Simulation summary

| Formula | Space group | System | Functional | Result |
|---|---|---|---|---|
| PrSbTe | No. 129 | 121Sb Mössbauer spectrum | r2SCAN+rVV10 | Sb IS vs. InSb -1.13 mm/s; Sb quadrupole coupling constant 19.79 mm/s; Sb-site V$_{zz}$ -45.1 ×10²¹ V/m²; quadrupole asymmetry parameter for antimony 0.00 |
| ZrTiSb | No. 62 | 121Sb Mössbauer spectrum | r²SCAN | Sb IS vs. InSb 2.44 mm/s; Sb quadrupole coupling constant -1.75 mm/s; Sb-site V$_{zz}$ 3.98 ×10²¹ V/m²; quadrupole asymmetry parameter for antimony 0.13 |
| NH$_4$SbCl$_6$ | No. 15 | 121Sb Mössbauer spectrum | r2SCAN+rVV10 | Sb IS vs. InSb 4.66 mm/s; Sb quadrupole coupling constant 0.72 mm/s; Sb-site V$_{zz}$ -1.65 ×10²¹ V/m²; quadrupole asymmetry parameter for antimony 0.18 |
| RbSbH$_2$Cl$_8$ | No. 2 | 121Sb Mössbauer spectrum | r2SCAN+rVV10 | Sb IS vs. InSb 4.75 mm/s; Sb quadrupole coupling constant -0.98 mm/s; Sb-site V$_{zz}$ 2.24 ×10²¹ V/m²; quadrupole asymmetry parameter for antimony 0.72 |
| KSbTeO6 | P312 | 121Sb Mössbauer spectrum | r²SCAN | Sb IS vs. InSb 7.81 mm/s; Sb quadrupole coupling constant -2.19 mm/s; Sb-site V$_{zz}$ 5.00 ×10²¹ V/m²; quadrupole asymmetry parameter for antimony 0.00 |
| Na$_2$InSbCl$_6$ | No. 146 | 121Sb Mössbauer spectrum | r2SCAN+rVV10 | Sb IS vs. InSb -10.08 mm/s; Sb quadrupole coupling constant 1.71 mm/s; Sb-site V$_{zz}$ -3.89 ×10²¹ V/m²; quadrupole asymmetry parameter for antimony 0.00 |
| SrGaSbO$_5$ | No. 15 | 121Sb Mössbauer spectrum | r²SCAN | Sb IS vs. InSb 8.65 mm/s; Sb quadrupole coupling constant -1.00 mm/s; Sb-site V$_{zz}$ 2.29 ×10²¹ V/m²; quadrupole asymmetry parameter for antimony 0.26 |
| SrSbO$_2$Cl | No. 63 | 121Sb Mössbauer spectrum | r²SCAN | Sb IS vs. InSb -2.73 mm/s; Sb quadrupole coupling constant 13.49 mm/s; Sb-site V$_{zz}$ -30.8 ×10²¹ V/m²; quadrupole asymmetry parameter for antimony 0.22 |
| Ca$_2$Pd$_6$BiSb | No. 12 | 121Sb Mössbauer spectrum | r²SCAN | Sb IS vs. InSb 1.69 mm/s; Sb quadrupole coupling constant -5.24 mm/s; Sb-site V$_{zz}$ 11.9 ×10²¹ V/m²; quadrupole asymmetry parameter for antimony 0.06 |
| MgGaSb | Pnma | 121Sb Mössbauer spectrum | r²SCAN | Sb IS vs. InSb 0.39 mm/s; Sb quadrupole coupling constant 2.44 mm/s; Sb-site V$_{zz}$ -5.58 ×10²¹ V/m²; quadrupole asymmetry parameter for antimony 0.33 |
| TiPdSb | No. 62 | 121Sb Mössbauer spectrum | r²SCAN | Sb IS vs. InSb 2.49 mm/s; Sb quadrupole coupling constant -3.53 mm/s; Sb-site V$_{zz}$ 8.05 ×10²¹ V/m²; quadrupole asymmetry parameter for antimony 0.39 |
| V$_6$GeSb | No. 200 | 121Sb Mössbauer spectrum | r²SCAN | Sb IS vs. InSb 3.48 mm/s; Sb quadrupole coupling constant 0.00 mm/s |
| AgSbH$_2$F$_8$ | No. 2 | 121Sb Mössbauer spectrum | r2SCAN+rVV10 | Sb IS vs. InSb 9.90 mm/s; Sb quadrupole coupling constant 3.46 mm/s; Sb-site V$_{zz}$ -7.89 ×10²¹ V/m²; quadrupole asymmetry parameter for antimony 0.96 |
| pyrargyrite Ag$_3$SbS$_3$ | No. 161 | 121Sb Mössbauer spectrum | r2SCAN+rVV10 | Sb IS vs. InSb -3.96 mm/s; Sb quadrupole coupling constant 9.88 mm/s; Sb-site V$_{zz}$ -22.5 ×10²¹ V/m²; quadrupole asymmetry parameter for antimony 0.00 |
| Nb$_8$Co$_2$PdSb$_4$ | No. 121 | 121Sb Mössbauer spectrum | r²SCAN | Sb IS vs. InSb 2.23 mm/s; quadrupole asymmetry parameter for antimony 0.78 |
| KUAu$_2$Sb$_2$ | No. 164 | 121Sb Mössbauer spectrum | r2SCAN+rVV10 | Sb IS vs. InSb 0.95 mm/s; Sb quadrupole coupling constant 9.22 mm/s; Sb-site V$_{zz}$ -21.0 ×10²¹ V/m²; quadrupole asymmetry parameter for antimony 0.00 |